Simulation summary

LAK ΔSCF on r2SCAN geometries predicts that an O atom (neighbours Zn at 1.98 Å (which has 4 O), In at 2.19 Å (6 O), In at 2.23 Å (5 O), In at 2.24 Å (6 O); 2.63 Å from the defect) at an O vacancy holding one H (charge +1; as H on metal; the missing O was bonded to 2 In and 2 Zn; nearest metals Zn at 1.9 Å, In at 2.0 Å, In at 2.4 Å, Zn at 2.5 Å and Zn at 3.8 Å) in am-InGaZnO4 (remark: not checked against measurements; a learned potential made the glass; without the cell's charged background, about 0.2 eV higher per unit of positive charge) has a ΔBE(O 1s) relative to the O mean in the defect-free film of -0.14 eV.